Compound  Space group  Case  Theory  Remark  Result
rhombohedral lanthanum aluminum oxide  R-3c  complex of a Sr-for-La substitution and a Sr-for-La substitution, charge 0, atom: Sr with 12 O at 2.37 to 3.07 Å, part of the defect  HSE06 ΔSCF on r2SCAN geometries  such values missed their lab check, which had only other elements  Sr 3d core-level shift with respect to Sr_La in the -1 charge state -0.12 eV
tetragonal strontium titanium oxide  -  Ta-for-Ti substitution, charge +1, atom: Sr with 12 O at 2.65 to 2.89 Å, 3.4 Å from the defect  PBEsol ΔSCF on r2SCAN geometries  such values missed their lab check, which had only other elements  Sr 3d core-electron binding energy shift (ΔCEBE) relative to the pristine lattice 0.05 eV
ordered Hf0.5Zr0.5O2  Pc  complex of a Sr-for-Hf substitution and an Al-for-Hf substitution, polar orthorhombic phase, Hf and Zr in alternate (001) planes, charge -3, atom: Sr with 8 O at 2.34 to 3.06 Å, part of the defect  HSE06 ΔSCF on r2SCAN geometries  such values missed their lab check, which had only other elements  Sr 3d core-level shift with respect to Sr_Hf in the -2 charge state 0.21 eV
baddeleyite-type hafnium dioxide  -  complex of Cu at an interstitial site and a Sr-for-Hf substitution, charge +1, atom: Sr with 7 O at 2.27 to 2.49 Å, part of the defect  PBEsol ΔSCF on r2SCAN geometries  such values missed their lab check, which had only other elements  Sr 3d core-level shift with respect to Sr_Hf in the -2 charge state 0.73 eV